First-principles data

When Cs4RbReO6 (space group C2/m) is calculated with DFT-HSE06, the calculated electronic band gap is 3.56 eV. When K2Pu2Br7 (space group Cmmm) is calculated with r²SCAN+rVV10, the minimum Pu–Br interatomic distance is 3.00 Å and the minimum K–Br interatomic distance is 3.19 Å. We ran r²SCAN + spin-orbit coupling on PdThTe2 (space group P3m1) and found that its hole-band spin splitting is 26 meV, its spin-splitting coefficient αVB is 0.33 eV Å and its conduction band spin-splitting energy is 29 meV. When TaV3Se8 (space group #187) is calculated with r²SCAN+rVV10, the mean atoms-in-molecules (AIM) charge on Ta is 1.61 e, the mean atoms-in-molecules (AIM) charge on V is 1.37 e and the mean atoms-in-molecules (AIM) charge on Se is -0.71 e. We ran r²SCAN+U on GaV2O5 (space group #15) and found that its me* along b is 1.8 mₑ, its electron effective mass along [100] is 1.9 mₑ and its out-of-plane (⊥ ab) electron effective mass m* is 6.5 mₑ. We ran r²SCAN+U shifted to the HSE06 gap on GaCrTiO6 (space group #102) and found that its calculated offset of the absorption onset above the band gap is 0.30 eV, its threshold energy for direct absorption of 10 per micrometer is 1.69 eV, its direct-transition absorption coefficient α(589 nm) is 32 per μm and its ideal solar cell efficiency η (thickness L = 0.5 μm, direct absorption) is 24.6 %. When Fe5Ti3O12 (space group #1) is calculated with r²SCAN+U, the formation energy per atom is -2.34 eV per atom. When SrCeBr6 (space group #15) is calculated with r²SCAN+rVV10 shifted to the HSE06 gap, the n (λ = 589 nm, E at 30° to c) is 1.99, the refractive index n at 19° from [100] (λ = 589 nm) is 2.01 and the refractive index n along [010] at λ = 589 nm is 2.03. When ScAs3O9 (space group #9) is calculated with DFT-r2SCAN, the minimum As–O interatomic distance is 1.63 Å and the minimum Sc–O interatomic distance is 2.08 Å. When La3Sb5O12 (space group #217) is calculated with DFT-r2SCAN, the energy offset between the first and second valence bands is 0.00 eV. We ran r²SCAN+rVV10 on K3BiPu2Se6 (space group #12) and found that its E above hull is 0.0 meV atom⁻¹, its atomization energy per atom is 3.95 eV per atom and its D_calc is 5.94 g/cc. When MgV4O4(PO4)4 (space group #2) is calculated with r²SCAN+U, the B/G is 1.52, the longitudinal acoustic velocity is 7.69 km s⁻¹, the shear-wave speed cs is 4.55 km s⁻¹, the Debye-averaged speed of sound is 5.04 km s⁻¹, the Debye temp. is 668 K and the lower limit of lattice thermal conductivity is 1.9 W/(m K).